{"compound": "Sc₂ZnAl₃", "space_group": "#166", "method": "DFT (LDA)", "mean density of states in a window of roughly ±0.4 eV centred on EF [states/eV per atom]": 0.685}
{"compound": "L12 Ag₃In", "system": "Pd substitutional on Ag (PdAg), substituted fraction x = 1/24", "method": "r2SCAN+D3(BJ)", "remark": "doubtful", "mean density of states in a window of roughly ±0.4 eV centred on EF [states/eV per atom]": 0.305}